Simulation summary

DFT-PBEsol predicts that a (11-20) slab of CoNiSi4 [R-3m] (5.7 Å slab) has an E_vac − EF of 4.94 eV. DFT-PBEsol gives PbScAlSnO6 [R3] a theoretical VBM–CBM gap of 2.24 eV. DFT-PBEsol gives the (11-20) surface of PbCdTe2 [R-3m] (4.4 Å film) an electron affinity of 3.80 eV. DFT-PBE gives Ga substituting for Si in a sheet of Si2CO2 (1 in 8) (remark: doubtful) a total spin magnetic moment of the cell of 0.218 μB and a maximum atom-resolved spin moment of 0.016 μB.